DFT results

When WMoTe4 (space group Cm) is calculated with PBE+D3(BJ) (remark: without LO-TO splitting), the ω_max(Γ) is 277 cm^-1.